DFT results

According to HSEsol, the (001) surface plane of AlCsSe2 (space group C2/c) (11.1 Å film) has an EA of 2.32 eV.
At the r2SCAN+rVV10 level, a two-dimensional crystal of Si2Se shows an EA of 4.66 eV.
According to TASK, a sheet of HfPt3S8 (space group C2/m) (2 layers) has an EA of 4.97 eV.
Measurements on SnTe (Fm-3m) find an electron affinity of 4.2 eV (8e+20 carriers per cm³, from Al-Al2O3-SnTe junction, tunnelling). At the DFT-PBEsol level, the (11-20) surface plane of rocksalt SnTe (space group Fm-3m) (13.3 Å film) shows an EA of 4.12 eV.